Computed values

Q: What does LAK ΔSCF on r²SCAN geometries give for an O atom (of a hydroxyl; neighbours Ga at 1.90 Å (which has 4 O), Ga at 2.06 Å (5 O); H at 0.977 Å; 0.98 Å from the defect) at interstitial H (charge +1; as a hydroxyl; nearest metals Ga at 2.4 Å, Ga at 2.6 Å, Ga at 2.9 Å, Ga at 2.9 Å and In at 3.1 Å) in amorphous In-Ga oxide (In:Ga = 1:5) (remark: a learned potential made the glass; includes a lasting rearrangement of the glass; without the cell's charged background, about 0.2 eV higher per unit of positive charge)?
A: The O 1s BE shift vs. mean O BE of the defect-free film is 1.61 eV.

Task: estimate the HSE06 ΔSCF result for an O atom (bonded to 1 Si at 1.69 Å and 2 Hf at 1.99 to 2.32 Å; 2.0 Å from the defect's centre; 0.3 Å into the amorphous SiO2 from the SiO2/HfO2 interface nearest the channel's upper face) at an O vacancy (charge 0; 0.5 Å into the amorphous SiO2 from the SiO2/HfO2 interface nearest the channel's upper face) in a stack of HfO2/SiO2 on Si(001) (remark: atoms' shifts narrowly missed their lab check; one small model of the interface; a final state kept from drawing electrons into an empty level).
Answer: shift in the oxygen 1s binding energy from its average in the interior of the amorphous SiO2 on the channel's upper face in the structure without the defect 0.27 eV

Task: estimate the r²SCAN ΔSCF result for V_O–P_Ge in hexagonal germanium dioxide (charge -1, atom: O with 1 P at 1.48 Å, part of the defect) (remark: such values missed their lab check).
Answer: O 1s BE shift vs. pristine crystal -1.38 eV, initial-state term of ΔE_B(O 1s) (defective minus perfect crystal) -1.66 eV and ΔE_B(O 1s) due to final-state effects (vs. the pristine host) 0.28 eV

Task: estimate the r²SCAN ΔSCF on r²SCAN+rVV10 geometries result for an O atom (in CH2O; bonded to C, and to 2 Ir of the surface) of the adsorbed product of the step OMe* → H2C=O* + H* (earlier: OMe is adsorbed alone) on uncovered (111) face of iridium (adsorbed at an areal density of 0.98/nm²) (remark: not checked against measurements; the product may have lower forms).
Answer: core-level O 1s binding-energy shift (relative to O bonded to H and C in gaseous MeOH, after adding the adsorbate-free surface's work function) -3.07 eV, initial-state part of the O 1s shift (relative to O bonded to H and C in gaseous MeOH, after adding the adsorbate-free surface's work function) 2.35 eV and final-state (screening) part of the O 1s shift (relative to O bonded to H and C in gaseous MeOH, after adding the adsorbate-free surface's work function) -5.42 eV

Q: What does PBEsol ΔSCF on r²SCAN geometries give for an O atom (bonded to 1 Ti at 1.87 Å and 2 Zr at 2.12 to 2.22 Å; 2.8 Å from the defect's centre; 1.9 Å into the amorphous ZrO2 from the electrode's outer plane) at F on O's site (1.9 Å into the amorphous ZrO2 from the electrode's outer plane) in a stack of amorphous ZrO2 between TiN(001) electrodes with 5.2 more O per nm² (remark: atoms' shifts narrowly missed their lab check; one small model of the interface)?
A: The ΔBE (O 1s, same atom, with defect minus without) is 0.12 eV, the O 1s initial-state shift referenced to the same atom without the defect is 0.09 eV and the final-state relaxation contribution to the O 1s BE shift vs. the same atom with no defect is 0.03 eV.

Q: What does PBEsol ΔSCF on r²SCAN+rVV10 geometries give for an O atom (bonded to C, and to Zr of the surface) of intact adsorbed RuCpEt(CO)2 on hydroxylated monoclinic ZrO2 (-111) facet with 4.5 μ-OH groups per nm² (adsorbed at an areal density of 0.75/nm²) (remark: not checked against measurements)?
A: The core-level O 1s binding-energy shift (relative to O bonded to C in gaseous RuCpEt(CO)2) is -0.30 eV.

Task: estimate the HSE06 ΔSCF result for an O atom (bonded to 3 Hf at 2.02 to 2.07 Å; 2.3 Å from the defect's centre; 6.0 Å into the monoclinic HfO2 from the interface) at interstitial H (charge -1; 4.5 Å into the monoclinic HfO2 from the interface) in a stack of (001)-oriented monoclinic HfO2 on amorphous SiO2 (remark: atoms' shifts narrowly missed their lab check; one small model of the interface).
Answer: O 1s CLS vs. the average BE in the defect-free m-HfO2 interior -0.45 eV

Q: What does PBEsol ΔSCF on r²SCAN+rVV10 geometries give for a surface O atom (bonded to 2 Al, and to Ru of the adsorbate; accepting an H bond from O; 0.1 Å below the adsorbate-free surface's top heavy atom) beside the adsorbed product of the step O-H* + RuCp2 → O-Ru(C5H5)* + CpH on hydroxylated α-Al2O3(0001) surface with 15.3 bridging OH groups per nm² (adsorbed at an areal density of 0.73/nm²) (remark: its lab check passed, but had no case like this; the product may have lower forms)?
A: The O 1s core-level shift with respect to the substrate line is -0.98 eV.

Q: What does r²SCAN ΔSCF give for an O atom (of a hydroxyl; neighbours Ga at 1.87 Å (which has 4 O), In at 2.16 Å (5 O); H at 0.996 Å; 1.0 Å from the defect) at interstitial H (charge +1; as a hydroxyl; nearest metals Ga at 2.3 Å, Ga at 2.5 Å, In at 2.7 Å, In at 2.8 Å and Ga at 3.3 Å) in amorphous In-Ga oxide (In:Ga = 1:1) (remark: a learned potential made the glass; includes a lasting rearrangement of the glass; without the cell's charged background, about 0.2 eV higher per unit of positive charge)?
A: The O 1s BE shift vs. mean O BE of the defect-free film is 1.36 eV.

Task: estimate the r²SCAN ΔSCF result for an O atom (bonded to 3 Hf at 2.01 to 2.22 Å; 2.9 Å from the defect's centre; 4.8 Å into the monoclinic HfO2(001) from the electrode's outer plane) at Cl on O's site (2.2 Å into the monoclinic HfO2(001) from the electrode's outer plane) in a stack of monoclinic HfO2(001) between Ti3AlC(001) electrodes (remark: atoms' shifts narrowly missed their lab check; one small model of the interface; the stack's own moments are left out).
Answer: ΔBE (O 1s, same atom, with defect minus without) -0.27 eV

Task: estimate the HSE06 ΔSCF on r²SCAN+rVV10 geometries result for an O atom (bonded to C and Hf; accepting an H bond from N; one of 4 alike) of intact adsorbed Hf(OMe)4 on β-Si3N4(0001):F,NH (6.0 and 6.0 nm⁻²) (adsorbed at an areal density of 0.67/nm²) (remark: not checked against measurements; at best metastable, as a reacted form is lower).
Answer: O 1s CLS vs. the central O of C–O–Hf in gaseous Hf(OMe)4 -0.58 eV

Q: What does r²SCAN ΔSCF on HSE06 geometries give for an O atom (bonded to 2 Si at 1.63 to 1.64 Å with an angle of 125°; 2.5 Å from the defect's centre; 1.1 Å into the amorphous SiO2 from the interface) at interstitial H (charge +1; 1.4 Å into the Si0.75Ge0.25 from the interface) in a stack of SiO2 on Si0.75Ge0.25(110) strained to Si (remark: atoms' shifts narrowly missed their lab check; one small model of the interface)?
A: The E_B − ⟨E_B⟩ for O 1s (average taken inside the amorphous SiO2 without the defect) is -0.38 eV.

Task: estimate the r²SCAN ΔSCF on HSE06 geometries result for an O atom (bonded to 2 Si at 1.64 to 1.70 Å with an angle of 152°; 2.5 Å from the defect's centre; 2.7 Å into the amorphous Si4O5N2 from the interface) at an O vacancy with added F (charge +1; 0.3 Å into the amorphous Si4O5N2 from the interface) in a stack of Si4O5N2 film on the Si(001) substrate (remark: atoms' shifts narrowly missed their lab check; one small model of the interface).
Answer: ΔBE (O 1s, same atom, with defect minus without) 0.91 eV

Task: estimate the HSE06 ΔSCF result for an O atom (bonded to 1 Si at 1.80 Å and 2 Al at 1.84 to 1.95 Å; 1.8 Å from the defect's centre; 1.6 Å into the amorphous Al2O3 from the interface) at a Si dangling bond (backed by two Si and one O) (charge +1; 0.1 Å into the Si from the interface) in a stack of Al2O3 film on the Si(001) substrate (remark: atoms' shifts narrowly missed their lab check; one small model of the interface).
Answer: E_B − ⟨E_B⟩ for O 1s (average taken inside the amorphous Al2O3 without the defect) 1.16 eV

Q: What does HSE06 ΔSCF on r²SCAN geometries give for the O atom (of those within 4 Å) whose 1s level changes most at interstitial H (charge -1) in amorphous 2:3:1 indium-gallium-zinc oxide (remark: not checked against measurements; a learned potential made the glass; without the cell's charged background, about 0.2 eV higher per unit of positive charge; some sites aren't minima in HSE06; some sites include a lasting rearrangement of the glass; most sites probably have a lower form)?
A: The mean O 1s core-level binding-energy shift over the 3 sites bonded to 1 In, 1 Ga and 1 Zn (relative to the O mean in the defect-free film) is -0.64 eV.

Q: What does PBEsol ΔSCF on r²SCAN+rVV10 geometries give for a surface O atom (bonded to 2 La, and to Mo of the adsorbate; 1.0 Å above the adsorbate-free surface's top heavy atom) beside intact adsorbed MoF6 on bare hexagonal La2O3(0001) surface (adsorbed at an areal density of 0.83/nm²) (remark: its lab check passed, but had no case like this; partly dissociated, with a bond stretched by over 18%; the substrate's O line converged slowly; at best metastable, as a reacted form is lower; a bond of the surface opens; a little less sure, as it converged slowly)?
A: The O 1s core-level shift with respect to the substrate line is 2.68 eV.